Simulation summary

Q: What does r2SCAN give for Li3LaC3N6 in R3c, No. 161?
A: The density is 2.66 g/cm³, the energy above competing phases is 102 meV/atom and the cohesive energy is 5.37 eV/atom.

Task: estimate the r2SCAN result for Lu6Ta3C8 in P-31m.
Answer: density 11.90 g/cm³, energy above competing phases 38 meV/atom, cohesive energy 7.16 eV/atom and states at Fermi level 0.23 per eV per atom

Task: estimate the r2SCAN result for Al3Ni7La2 in P2/m, No. 10.
Answer: density 7.00 g/cm³, energy above competing phases 39 meV/atom, cohesive energy 4.71 eV/atom and states at Fermi level 0.66 per eV per atom

Task: estimate the r2SCAN result for Nb3CsO6 in P63/mcm, No. 193.
Answer: density 4.89 g/cm³, energy above competing phases 59 meV/atom and cohesive energy 6.30 eV/atom